First-principles data

* Au6CuIn2 (space group P42/mnm): BEEF-vdW (remark: doubtful: it includes the strain energy of another functional's geometry) formation energy -0.05 eV/atom